Computed values

| compound | system | functional | remark | shortest molybdenum–oxygen distance, from the molecule to the surface [angstrom] | shortest fluorine–hafnium distance, from the molecule to the surface [angstrom] | shortest fluorine–hydrogen distance, from the molecule to the surface [angstrom] | maximum fractional increase in the molecule's Mo-F bond length upon adsorption [%] | Bader net charge of the adsorbate [e] |
|---|---|---|---|---|---|---|---|---|
| aminated monoclinic HfO2(001), with 3.8 bridging NH2 and 3.8 bridging OH per nm² | MoF6 adsorbed, 1.06 nm² cell | r²SCAN+rVV10 | includes a surface proton's move; the slab has a lower form | 1.85 | 2.15 | 1.75 | 16 | -0.57 |